- HF₂⁻-induced cleavage of the Si-C bond of Si(OH)₃-C₆H₅ in water (cluster model of an as-deposited or plasma-treated low-k film), with 3 extra explicit water molecules and 1 M etchant, via an associative route: LC-ωPBE-D3(BJ)/SMD//B3LYP-D4 (remark: this method missed its lab check) Gibbs energy of the reactant complex relative to the separated reactants (25 °C) 11.6 kJ/mol, Gibbs energy of the first transition state relative to the separated reactants (Si-F forms, 25 °C) 58.9 kJ/mol, Gibbs energy of the intermediate relative to the separated reactants (adduct, 25 °C) 39.2 kJ/mol, Gibbs energy of the second transition state relative to the separated reactants (Si-C breaks and H transfer, 25 °C) 127.2 kJ/mol, Gibbs energy of the product complex relative to the separated reactants (25 °C) -87.3 kJ/mol
- Si–N bond scission by aqueous HF/HCl in the SiN_x model cluster Si(NHSiH₃)(NH₂)₂-NH₂, with 3 extra water molecules treated explicitly, 1 mol L⁻¹ preassembled etchant, via an associative pathway: ωB97M-V/SMD//B3LYP-D4 (remark: this method missed its lab check) Gibbs energy of the reactant complex relative to the separated reactants (25 °C) -37.8 kJ/mol, Gibbs energy of the first transition state relative to the separated reactants (Si-O forms, 25 °C) -23.3 kJ/mol, Gibbs energy of the first intermediate relative to the separated reactants (adduct, 25 °C) -47.6 kJ/mol, Gibbs energy of the second intermediate relative to the separated reactants (adduct, 25 °C) -51.8 kJ/mol, Gibbs energy of the third intermediate relative to the separated reactants (adduct, 25 °C) -90.0 kJ/mol, Gibbs energy of the fourth intermediate relative to the separated reactants (adduct, 25 °C) -90.0 kJ/mol
- the aqueous cleavage of the Si-Si bond of Si(OH)-Si at a corner of a ten-atom cage cut from silicon and capped with H, as on a (111) face (a cluster model of silicon) by OH⁻ with N(CH3)4⁺, 3 further explicit waters, etchant at 1 mol/L, its parts already together, direct path with no adduct: PBE0-D3(BJ)/SMD//B3LYP-D4 (remark: this method missed its lab check) Gibbs energy of the reactant complex relative to the separated reactants (25 °C) -27.2 kJ/mol, Gibbs energy of the first transition state relative to the separated reactants (Si-O forms, Si-Si breaks and H transfer, 25 °C) 45.1 kJ/mol, Gibbs energy of the intermediate relative to the separated reactants (with the bond broken and a new group on the center, 25 °C) 4.6 kJ/mol, Gibbs energy of the second transition state relative to the separated reactants (H transfer, 25 °C) 14.7 kJ/mol, Gibbs energy of the product complex relative to the separated reactants (25 °C) -68.2 kJ/mol
- aqueous-phase attack of the HF₂⁻ ion that cleaves the Si–N bond of Si(OH)₃-NH₂ (a cluster representing silicon nitride), no further explicit waters, etchant at 1 mol/L, associative path: PBE0-D3(BJ)/SMD//B3LYP-D4 (remark: this method missed its lab check; with so few waters the separated reactants lie too high, so the etchant seems too reactive) Gibbs energy of the reactant complex relative to the separated reactants (25 °C) -3.9 kJ/mol, Gibbs energy of the first transition state relative to the separated reactants (Si-F forms, 25 °C) 42.6 kJ/mol, Gibbs energy of the first intermediate relative to the separated reactants (adduct, 25 °C) 17.9 kJ/mol, Gibbs energy of the second transition state relative to the separated reactants (H transfer, 25 °C) 56.2 kJ/mol, Gibbs energy of the second intermediate relative to the separated reactants (adduct, 25 °C) -11.4 kJ/mol, Gibbs energy of the third transition state relative to the separated reactants (Si-N breaks, 25 °C) -0.2 kJ/mol
- aqueous-phase rupture of the W–N linkage in WO₂(OH)-NHWO₂OH, a molecular model of surface-oxidised tungsten nitride, by water alone, 3 extra explicit H2O, pure water, hydrolysis reaction: ωB97M-V/SMD//B3LYP-D4 (remark: this method missed its lab check; includes the metal's uptake of water; the metal may hold too few waters; forms with a further bridge, which can be much lower, were left out) Gibbs energy of the reactant complex relative to the separated reactants (25 °C) -56.7 kJ/mol, Gibbs energy of the transition state relative to the separated reactants (W-N breaks, 25 °C) -29.8 kJ/mol, Gibbs energy of the product complex relative to the separated reactants (25 °C) -103.0 kJ/mol
- the aqueous cleavage of the Ge-Ge bond of Ge(GeH3)3-GeH3 (a cluster model of germanium) by NH2O⁻, 3 further explicit waters, etchant at 1 mol/L, direct path with no adduct: ωB97M-V/SMD//B3LYP-D4 (remark: this method missed its lab check) Gibbs energy of the reactant complex relative to the separated reactants (25 °C) 24.3 kJ/mol, Gibbs energy of the intermediate relative to the separated reactants (with the bond broken and a new group on the center, 25 °C) 80.6 kJ/mol, Gibbs energy of the second transition state relative to the separated reactants (H transfer, 25 °C) 130.6 kJ/mol, Gibbs energy of the product complex relative to the separated reactants (25 °C) 53.0 kJ/mol
- H₃O⁺-driven hydrolytic Si–C bond breaking in aqueous solution for SiF₃–C₆H₅, a cluster model of an unexposed or plasma-treated low-k film, with 3 extra explicit water molecules and 1 M etchant, via an associative route: r2SCAN-D4/SMD//B3LYP-D4 (remark: this method missed its lab check; probably too high, as the hydronium must stay beside the bond) Gibbs energy of the reactant complex relative to the separated reactants (25 °C) 31.8 kJ/mol, Gibbs energy of the first transition state relative to the separated reactants (Si-O forms, 25 °C) 58.8 kJ/mol, Gibbs energy of the intermediate relative to the separated reactants (adduct, 25 °C) 54.8 kJ/mol, Gibbs energy of the second transition state relative to the separated reactants (Si-C breaks and 2 H transfers, 25 °C) 125.7 kJ/mol, Gibbs energy of the product complex relative to the separated reactants (25 °C) -51.9 kJ/mol
- Ge–Ge bond scission by OH⁻ in water for the germanium model cluster GeH₂(GeH₃)–GeH₃, no further explicit waters, etchant at 1 mol/L, associative path: LC-ωPBE-D3(BJ)/SMD//B3LYP-D4 (remark: this method missed its lab check; with so few waters the separated reactants lie too high, so the etchant seems too reactive) Gibbs energy of the reactant complex relative to the separated reactants (25 °C) 19.8 kJ/mol, Gibbs energy of the first transition state relative to the separated reactants (Ge-O forms, 25 °C) 54.4 kJ/mol, Gibbs energy of the first intermediate relative to the separated reactants (adduct, 25 °C) 50.7 kJ/mol, Gibbs energy of the second transition state relative to the separated reactants (Ge-Ge breaks, 25 °C) 87.6 kJ/mol, Gibbs energy of the second intermediate relative to the separated reactants (with the bond broken and a new group on the center, 25 °C) 43.5 kJ/mol, Gibbs energy of the third transition state relative to the separated reactants (H transfer, 25 °C) 79.3 kJ/mol
- H₃PO₄-mediated Hf–O bond scission in the HfO₂ model cluster Hf(OH)₃-OHf(OH)₃ in water, 3 additional explicit waters, etchant concentration 1 mol/L, via initial coordination of the entering group to the metal: r2SCAN-D4/SMD//B3LYP-D4 (remark: this method missed its lab check; includes the metal's uptake of water; the metal may hold too few waters; forms with a further bridge, which can be much lower, were left out) Gibbs energy of the reactant complex relative to the separated reactants (25 °C) -107.3 kJ/mol, Gibbs energy of the first transition state relative to the separated reactants (Hf-O forms, 25 °C) -96.0 kJ/mol, Gibbs energy of the intermediate relative to the separated reactants (with the bond whole and a new group other than water on the metal, 25 °C) -144.2 kJ/mol, Gibbs energy of the second transition state relative to the separated reactants (Hf-O breaks, 25 °C) -107.3 kJ/mol, Gibbs energy of the product complex relative to the separated reactants (25 °C) -111.5 kJ/mol
- the aqueous oxidation of the Si-Si bond of Si(SiH3)3-SiH3 (a cluster model of silicon) by peracetic acid with HF, 3 further explicit waters, etchant at 1 mol/L, its parts already together, multistep oxidation: PBE0-D3(BJ)/SMD//B3LYP-D4 (remark: this method missed its lab check) Gibbs energy of the reactant complex relative to the separated reactants (25 °C) 22.9 kJ/mol, Gibbs energy of the first transition state relative to the separated reactants (Si-O forms and H transfer, 25 °C) 104.7 kJ/mol, Gibbs energy of the intermediate relative to the separated reactants (with the bond whole, 25 °C) 94.2 kJ/mol, Gibbs energy of the second transition state relative to the separated reactants (Si-O forms, Si-Si breaks, O-O breaks and H transfer, 25 °C) 101.8 kJ/mol, Gibbs energy of the product complex relative to the separated reactants (25 °C) -424.8 kJ/mol
- aqueous cleavage of the Si-O bond of SiF-O at a corner of the cube Si8O12, whose other corners bear H (a cluster model of SiO2) by acid hydrolysis with H3O⁺, with 3 extra explicit water molecules and 1 M etchant, via an associative route: PBE0-D3(BJ)/SMD//B3LYP-D4 (remark: this method missed its lab check; probably too high, as the hydronium must stay beside the bond) Gibbs energy of the reactant complex relative to the separated reactants (25 °C) 38.2 kJ/mol, Gibbs energy of the first transition state relative to the separated reactants (Si-O forms, 25 °C) 106.2 kJ/mol, Gibbs energy of the intermediate relative to the separated reactants (adduct, 25 °C) 100.8 kJ/mol, Gibbs energy of the second transition state relative to the separated reactants (Si-O breaks and 2 H transfers, 25 °C) 106.6 kJ/mol, Gibbs energy of the product complex relative to the separated reactants (25 °C) 40.5 kJ/mol
- cleavage of the Si-O bond at Si(CH₃)₂-O by the HF₂⁻ anion in water, low-κ organosilicate ring model Si(CH₃)₂O(SiH₂O), with 3 extra explicit water molecules and 1 M etchant, via an associative route: PBE0-D3(BJ)/SMD//B3LYP-D4 (remark: this method missed its lab check) Gibbs energy of the reactant complex relative to the separated reactants (25 °C) 29.5 kJ/mol, Gibbs energy of the first transition state relative to the separated reactants (Si-F forms and H transfer, 25 °C) 38.5 kJ/mol, Gibbs energy of the intermediate relative to the separated reactants (adduct, 25 °C) 12.7 kJ/mol, Gibbs energy of the product complex relative to the separated reactants (25 °C) -74.3 kJ/mol
- rupture of the Si-N bond of Si(NH₂)(OH)₂-N(SiH₃)₂ (cluster model of silicon nitride) in aqueous solution by the anion HO₂⁻ with its O-O bond kept, with 3 extra explicit water molecules and 1 M etchant, via an associative route: LC-ωPBE-D3(BJ)/SMD//B3LYP-D4 (remark: this method missed its lab check) Gibbs energy of the reactant complex relative to the separated reactants (25 °C) -11.8 kJ/mol, Gibbs energy of the first transition state relative to the separated reactants (Si-O forms, 25 °C) 45.8 kJ/mol, Gibbs energy of the first intermediate relative to the separated reactants (adduct, 25 °C) 22.4 kJ/mol, Gibbs energy of the second transition state relative to the separated reactants (H transfer, 25 °C) 32.0 kJ/mol, Gibbs energy of the second intermediate relative to the separated reactants (adduct, 25 °C) 15.7 kJ/mol, Gibbs energy of the third transition state relative to the separated reactants (Si-O forms, 25 °C) 41.5 kJ/mol
- aqueous oxidation of the Si-Si bond of SiH(OH)-SiH2 in the ring SiH(OH)(SiH2)5 (a cluster model of amorphous silicon) by H2O2, multistep oxidation in 1 M etchant with 3 extra explicit solvent waters: ωB97M-V/SMD//B3LYP-D4 (remark: this method missed its lab check) Gibbs energy of the reactant complex relative to the separated reactants (25 °C) 19.4 kJ/mol, Gibbs energy of the first transition state relative to the separated reactants (Si-O forms and 3 H transfers, 25 °C) 89.4 kJ/mol, Gibbs energy of the intermediate relative to the separated reactants (adduct, 25 °C) 71.9 kJ/mol, Gibbs energy of the second transition state relative to the separated reactants (Si-O forms, Si-Si breaks, O-O breaks and 2 H transfers, 25 °C) 87.7 kJ/mol, Gibbs energy of the product complex relative to the separated reactants (25 °C) -499.2 kJ/mol
- wet-etch step in which aqueous OH⁻ breaks the Ge-O bond of the SiGe oxide model Ge(OH)₃-OSiH₃, with 2 extra explicit water molecules and 1 M etchant, via an associative route: r2SCAN-D4/SMD//B3LYP-D4 (remark: this method missed its lab check) Gibbs energy of the reactant complex relative to the separated reactants (25 °C) -26.3 kJ/mol, Gibbs energy of the first transition state relative to the separated reactants (Ge-O forms and H transfer, 25 °C) 2.2 kJ/mol, Gibbs energy of the intermediate relative to the separated reactants (adduct, 25 °C) -41.0 kJ/mol, Gibbs energy of the second transition state relative to the separated reactants (Ge-O breaks, 25 °C) -18.2 kJ/mol, Gibbs energy of the product complex relative to the separated reactants (25 °C) -39.7 kJ/mol
- the aqueous cleavage of the Si-N bond of Si(OH)3-NH2 (a cluster model of silicon nitride) by OH⁻, 6 further explicit waters, etchant at 1 mol/L, associative path: PBE0-D3(BJ)/SMD//B3LYP-D4 (remark: this method missed its lab check) Gibbs energy of the reactant complex relative to the separated reactants (25 °C) -21.1 kJ/mol, Gibbs energy of the first transition state relative to the separated reactants (Si-O forms and 2 H transfers, 25 °C) 32.2 kJ/mol, Gibbs energy of the intermediate relative to the separated reactants (adduct, 25 °C) -8.8 kJ/mol, Gibbs energy of the second transition state relative to the separated reactants (Si-N breaks, 25 °C) -3.0 kJ/mol, Gibbs energy of the product complex relative to the separated reactants (25 °C) -64.0 kJ/mol